DFT results

With r²SCAN+U+rVV10, we obtain for cubic RbMnCl₃ a formation energy per atom of -1.94 eV per atom. In experiments on RbMnCl3 (hexagonal, hexagonal BaTiO3 type, P63/mmc), the formation enthalpy is -224.7 kcal/mol, or -1.949 eV/atom (298 K, solution calorimetry).
With r²SCAN+rVV10, we obtain for Ca₂BN (C2/m) a mass density of 2.22 g/cm³, a formation energy with respect to competing phases of 18 meV per atom, a cohesive energy (E_coh) of 4.73 eV per atom and a DOS(EF) of 0.29 per eV per atom.